Computed values

CHOH adsorbed on Rh(111) with a precoverage of 6.0 CO nm⁻², 1.01 nm² cell
functional: RPBE//rev-vdW-DF2
remark: the same calculation in rev-vdW-DF2 missed its lab check on clean surfaces
formation energy w.r.t. CH<sub>4</sub>(g) + H<sub>2</sub>O(g) + H<sub>2</sub>(g): 1.97 eV
change in adsorption energy relative to the clean surface (positive = weaker binding): 0.05 eV

F on O's site in amorphous In-Zn oxide (In:Zn = 5:1), at an O site originally bonded to Zn at 1.90 Å, In at 2.09 Å, In at 2.22 Å, Fermi level at the conduction band minimum, against ½F2 and ½O2
functional: r2SCAN
remark: a learned potential made the glass; not checked against measurements; one site in one model
defect formation energy E^f[X^q] for q = +1: -2.20 eV

cyclo-[CCCHCHCH] on Si-terminated CoSi<sub>2</sub>(111)
functional: rev-vdW-DF2
remark: this method missed its lab check
formation energy with CH<sub>4</sub>(g) and H<sub>2</sub>(g) as reference states: 6.08 eV

oxygen vacancy near the a-HfO<sub>2</sub>/a-In<sub>3</sub>GaZn<sub>2</sub>O<sub>8</sub> interface, 3.4 Å into the amorphous HfO2 from interface 1, at a site bonded to 3 Hf, Fermi level at the VBM of amorphous In3GaZn2O8, against O2 molecules
functional: HISS
remark: one site in one model; not checked against measurements
E^f (q = 0): 6.44 eV

adsorbed CH<sub>3</sub>CH<sub>2</sub>CH<sub>2</sub>C on Si-terminated C54-TiSi<sub>2</sub>(111)
functional: r2SCAN+rVV10//rev-vdW-DF2
remark: the same calculation in rev-vdW-DF2 missed its lab check
formation energy with CH<sub>4</sub>(g) and H<sub>2</sub>(g) as reference states: 3.36 eV

interstitially incorporated H close to where the SiO<sub>2</sub> film meets the Si(001) substrate in model 2, 0.4 Å into the Si from interface 2, bonded to 2 Si at charge +1, bonded to 1 Si at charge -1, Fermi level at the VBM of Si, against H2 molecules
functional: r2SCAN
remark: one site in one model; not checked against measurements
E^f (q = 0): 1.11 eV
E^f (q = -1): 1.64 eV

adsorbed CHOH on a ruthenium (0001) surface already covered with 1.3 ethylbenzene molecules per square nanometer, 1.59 nm² cell, PhEt: ethylbenzene
functional: r2SCAN+rVV10//rev-vdW-DF2
remark: the same calculation in rev-vdW-DF2 missed its lab check on clean surfaces; an adsorbed state may be short-lived
formation energy w.r.t. CH<sub>4</sub>(g) + H<sub>2</sub>O(g) + H<sub>2</sub>(g): 1.45 eV

O_i in a-In-Zn-O (In:Zn = 1:1), at a site where it rests at charge 0 as a peroxide ion, with O bonded to Zn at 2.16 Å, In at 2.18 Å, In at 2.30 Å, and O bonded to Zn at 2.16 Å, In at 2.16 Å, In at 2.39 Å, Fermi level at the conduction band minimum, against ½O2
functional: DD-PBE0
remark: a learned potential made the glass; not checked against measurements, and a related check on crystals missed; one site in one model
defect formation energy E^f[X^q] for q = 0: 0.93 eV
defect formation energy E^f[X^q] for q = -2: -1.06 eV